{"formula": "(101) surface of α-cristobalite SiO2 bearing 2.4 trimethylsiloxy and 2.4 OH groups per square nanometer", "case": "F atom (bonded to C of the surface; accepting an H bond from O) of reacted F2 (split into F (on Si) and CH3F (with CH3 from the slab, with no bond to the surface)), adsorbate coverage of 0.61 per nm²", "xc": "r2SCAN+rVV10", "remark": "one of several forms of this termination; other products may be lower", "bond length F-C (to the surface) [Å]": 1.41, "hydrogen-bond length from H to its acceptor (accepted from O) [Å]": 1.81, "height above the adsorbate-free surface's top heavy atom [Å]": -1.9}